Calculated properties

triclinic MgMo3S4 in No. 1 by r2SCAN meta-GGA => magnetization M 0.00 μB/atom
hexagonal MgHfZr2N4 in No. 194, point defect H(i) by r2SCAN meta-GGA => H binding energy (one added atom) -0.41 eV, ΔV_rel(H_i) 2.7 Å3, ΔM_tot of the cell on adding one H atom 0.00 μ_B
trigonal NaTa3N4 in No. 164 by r²SCAN+rVV10 => magnetization M 0.00 μB/atom
trigonal Y3Ni2RhSb3 in No. 156 by r2SCAN meta-GGA => shear modulus G 52 GPa, tensile modulus 134 GPa